Q: What does DFT-PBEsol give for KZnInCl$_6$ (space group P312)?
A: The volume is 27.3 Å³/atom.

Q: What does DFT (r2SCAN) give for NiPtBi$_3$ (space group P2$_1$/m) (at a pressure of 2 GPa)?
A: The volume is 22.9 Å³/atom.